First-principles data

According to rev-vdW-DF2, a Te atom occupying a P lattice site (Te_P) in tetragonal Y2Rh5P2 (P4/mmm) (1 of 8 replaced) has a near-Fermi-level density of states (DOS, window half-width ≈ 0.4 eV) of 0.478 states/eV per atom.